Computed values

1. Si5Ge3 in P-43m, +2.4% biaxial strain in the (111) plane, other dimensions held: GFN1-xTB (tight binding) (remark: doubtful: the gap is so narrow that the bands may be inverted) orientationally averaged effective hole mass (harmonic average) 0.250 m₀
2. monoclinic Pb₃Sn₃S₅Se in Cm, biaxial ε∥ = -3%, (001) plane: GGA-PBEsol mean in-plane normal stress in the tension-positive convention -2.623 GPa
3. trigonal Te in P3121, +0.75% shear strain between [1-100] and [11-20]: r2SCAN+D4 calculated band gap 0.34 eV [experiment: unstrained Te (hexagonal, P3121): band gap = 0.34 eV]
4. orthorhombic La₂PdNiGa₄ in Amm2, uniaxially strained by -0.5% along [010]: GGA-PBEsol density of states within about 0.2 eV of the Fermi energy 0.665 states/eV per atom, strain energy per atom 0.210 meV atom⁻¹, σ (uniaxial, tension positive) -0.656 GPa
5. tetragonal CeAl₄ in I4/mmm: GGA-PBE maximum local spin moment 0.614 μB
6. orthorhombic AuCuAl₄ in Cccm, uniaxially strained by -2.4% along [100]: EAM (force field) (remark: doubtful: it relaxed to a cell whose proportions differ from the given one's by over 8%) cell volume per atom 17.2 A^3/atom
7. orthorhombic MoWO₆ in Amm2, biaxial ε∥ = -1.6%, (001) plane: LDA (remark: doubtful: it includes the strain energy of another functional's geometry) strain energy per atom 3.479 meV atom⁻¹
8. trigonal Ga₃Sb₂As in P3m1, biaxial ε∥ = +1.5%, (0001) plane: GGA-PBEsol cell volume per atom 27.3 A^3/atom
9. rhombohedral Mg₃Zn₄O₇ in R3m, biaxial ε∥ = +1%, (112̄0) plane: rigid-ion Morse (force field) strain energy per atom 1.558 meV atom⁻¹, mean in-plane normal stress in the tension-positive convention 2.114 GPa
10. cubic SnSiO₄ in F4̄3m: GGA-PBEsol me* 0.47 m₀
11. hexagonal B₄N₃As in P6̄m2: PBE+D3(BJ) cell volume per atom 11.4 A^3/atom
12. trigonal Cd₈S₇Se in P3m1, uniaxially strained by +3% along [11̄00]: LDA average Poisson strain -1.102 %